Simulation summary

| formula | symmetry | system | method | remark | result |
|---|---|---|---|---|---|
| NH$_{2}$NH* on Ru(10$\bar{1}$5) with C5H5 preadsorbed at 1.8 nm⁻² | - | in-plane cell area 1.69 nm² | rev-vdW-DF2 | - | net adsorbate charge (Bader partitioning of the electron density) -0.33 e; work-function difference between the surface with and without the adsorbate -0.42 eV; highest adsorbate normal-mode frequency (harmonic approximation) 3357 cm^-1 |
| the aqueous cleavage of the Si-O bond of Si(OSiH3)(OH)2-OSiH3 (a cluster model of SiO2) by OH⁻ | - | 2 further explicit waters, etchant at 1 mol/L, associative path | LC-ωPBE-D3(BJ)/SMD//B3LYP-D4 | this method missed its lab check | Gibbs free energy of association of the separated reactants into the reactant complex at 25 °C -23.4 kJ mol⁻¹; ΔG at 25 °C from the separated reactants to the first transition state (Si–O bond formation with hydrogen transfer) 34.3 kJ mol⁻¹; Gibbs free energy of the intermediate (adduct) relative to the separated reactants at 25 °C -4.2 kJ mol⁻¹; free energy of the second transition state (Si–O bond breaking) relative to the isolated reactants at 25 °C 23.2 kJ mol⁻¹; ΔG of the product complex vs. separated reactants (25 °C) -18.1 kJ mol⁻¹ |
| (101) surface of α-cristobalite SiO$_{2}$ with 4.9 Q³ silanols/nm² | - | band of the torsion of CH3 bonded to C (one mode per cell) at the reacting site after the step O-H* + Si(nPr)Cl3 → O-Si(nPr)Cl2* + HCl, in-plane cell area of 1.6 nm² | DFT (PBEsol) | not checked against measurements; the product may have lower forms; less sure, as it couples to atoms that were held; rough, from few k-points | IR intensity per cell summed over both in-plane directions 0.3 km/mol |
| zinc-blende AlAs | F-43m | Ni on Al's site, in its lowest form at each charge | r2SCAN meta-GGA | not checked against measurements | defect relaxation volume in charge state -1 at E$_{F}$ = E$_{VBM}$ -3.8 Å^3; ΔV$_{rel}$ (q = -1, E$_{F}$ = E$_{C}$) -0.7 Å^3; slope of defect formation energy vs. (001) biaxial tensile strain, charge state -1, Fermi level at VBM 19 meV/%; strain derivative of the defect formation energy for uniaxial stress along [110] (tensile strain positive), charge state -1, E$_{F}$ at the VBM, minimum over defect orientations -5 meV/%; maximum strain derivative of the defect formation energy over orientations, uniaxial tension along [110], charge state -1, Fermi level at the VBM 24 meV/% |
| oxidation of the Ga–As bond in the GaAs cluster model Ga(OH)$_{2}$(H$_{2}$O)-AsH$_{2}$ by H$_{2}$O$_{2}$ in aqueous solution | - | concerted oxidation pathway, an alternative to the lowest one located, 3 additional explicit waters, etchant concentration 1 mol/L | DLPNO-CCSD(T)/CBS//B3LYP-D4 plus ωB97M-V/SMD solvation | this method missed its lab check; the metal has fewer neighbors than in many solids, so may react far more easily than its film; the metal may hold too few waters; ωB97M-V's barriers on metals are below measured ones | Gibbs free energy barrier at 25 °C (largest rise from the reactants or any preceding minimum) 109.5 kJ mol⁻¹ |
| galena (PbS) | Fm-3m | Zr on Pb's site | r²SCAN+rVV10 | - | distance between Zr and its nearest neighbor S in the +2 charge state 2.61 angstrom; Δr(Zr) from the lattice site, q = +2 0.01 angstrom |
| monoclinic hafnium dioxide | #14 | Tc on the Hf site, charge 0, spin 3/2, about C1 symmetry, nucleus: O with 1 Tc at 1.97 Å and 2 Hf at 2.08 to 2.09 Å, 1.97 Å from the atom with the most spin | PBEsol on HSE06 geometries | - | ¹⁷O A$_{iso}$ -0.69 MHz; axial component of the ¹⁷O hyperfine tensor, (A∥ − A$_{iso}$)/2 2.78 MHz; quadrupolar coupling constant χ of oxygen-17 -2.81 MHz; spin-up minus spin-down electron count in the atom's Voronoi cell 0.091 electrons |
| amorphous In-Zn oxide (In:Zn = 2:1) | - | O atom (neighbours In at 2.14 Å (which has 5 O), In at 2.17 Å (6 O), In at 2.19 Å (5 O), In at 2.25 Å (5 O); 2.91 Å from the defect) at an O vacancy (charge +2; the missing O was bonded to 2 In and 2 Zn; nearest metals Zn at 2.0 Å, In at 2.2 Å, Zn at 2.3 Å, In at 2.4 Å and In at 3.6 Å), 1 eV broadening, energy scale calibrated to ZnO's measured peak | r²SCAN with half a core hole | such values missed their lab check; a learned potential made the glass; includes a lasting rearrangement of the glass | onset energy of the oxygen K-edge NEXAFS spectrum at the 0.25 Mb level 531.42 eV; centroid energy of the O K-edge absorption spectrum between 528 and 548 eV 538.35 eV; energy position of peak 1 of 3 in the O K-edge X-ray absorption near-edge structure 533.2 eV; energy of the 2nd of 3 maxima in the oxygen K-edge X-ray absorption spectrum 536.2 eV; photon energy at the 3rd of 3 O K-edge absorption maxima 540.4 eV |
| bixbyite yttria | - | N$_{O}$–Vac$_{Y}$ complex, charge +1, C1 symmetry, local vibrational mode: the highest of 3 found about its light atoms | HSE06 at r²SCAN's lattice | its lab check passed, but had no case like this; the defect has a further local mode, which wasn't calculated | ω$_{harm}$ 1126 cm^-1 |
| gaseous GaH2I | - | name: dihydridoiodogallium | binary-encounter-Bethe (BEB) theory on G0W0 levels//ωB97X-D3(BJ) | this method missed its lab check | total electron-impact ionization cross section at the peak 9.58 Å² |
| amorphous indium-gallium oxide (2:1 In:Ga) | - | H atom (neighbours Ga at 1.53 Å (which has 3 O), In at 2.42 Å (5 O); nearest O at 2.45 and 2.56 Å; H at 2.17 Å) at an O vacancy holding two H (charge 0; as two H on metals; the missing O was bonded to 2 In and 2 Ga; nearest metals In at 1.9 Å, Ga at 2.1 Å, In at 2.1 Å, Ga at 2.9 Å and Ga at 3.4 Å) | r2SCAN meta-GGA | such values missed their lab check, which had only other elements; a learned potential made the glass; includes a lasting rearrangement of the glass | ²H C_Q 0.084 MHz; asymmetry η$_{Q}$ of the quadrupole coupling tensor 0.08 |
| Ge on Si's site near the interface of amorphous SiO2 on amorphous InGaZnO4 | - | 5.7 Å into the amorphous SiO2 from interface 2, at a site bonded to 4 O | HSE06 hybrid DFT | one site in one model; shallow levels aren't counted | equilibrium charge state over the entire bandgap of amorphous InGaZnO$_{4}$ 0.00 e |